First-principles data

formula; case; theory; remark; log10 of the net turnover frequency in s⁻¹ at 150 °C, neglecting competing reactions; log10 of the net turnover frequency in s⁻¹ at 250 °C, neglecting competing reactions; log10 of the net turnover frequency in s⁻¹ at 350 °C, neglecting competing reactions
amorphous HfO2 with 6.7 OH per nm²; "reaction GaCl3 → GaCl2* + Cl* at a full inhibitor layer of aniline (bound by aniline + OH* → C6H6N* + H2O; 4.2 per nm²), 1.19 nm² cell, gas at 10 Pa"; transition-state theory on rev-vdW-DF2//r2SCAN+rVV10; "not checked against measurements; from a constrained structure, not a true saddle; one patch of a glass that a learned potential made; the constraint may raise the top; the product can fall back, so it assumes a further step that takes 1 s; with estimated vibrations"; -14.8; -14.6; -14.4